With HSE06, we obtain for TbSb2O4Cl (space group P4/mmm, No. 123) (remark: 4f levels left out) a theoretical band gap of 1.69 eV.

With HSE06, we obtain for CaCo3(P2O7)2 (space group P21/c) a theoretical band gap of 4.72 eV.

Calculations on RbAuBr2Cl (space group C2/m) with HSE06 yield a theoretical band gap of 0.69 eV.

Calculations on CsSmGeS4 (space group P2_12_12_1, No. 19) with HSE06 (remark: 4f levels left out) yield a theoretical band gap of 3.45 eV.

Calculations on Na3AlCr2Se6 (space group C2/m) with r2SCAN yield a theoretical band gap of 1.37 eV.

Calculations on the La-Mg-In compound La3MgIn3 (space group C2/m, No. 12) with r2SCAN yield a theoretical band gap of 0.00 eV.

Calculations on the potassium manganese titanium sulfide KMnTiS3 (space group P-1, No. 2) with HSE06 yield a theoretical band gap of 1.67 eV.

Calculations on Fr2TlZrOF5 (space group I4mm, No. 107) with HSE06 yield a theoretical band gap of 5.25 eV.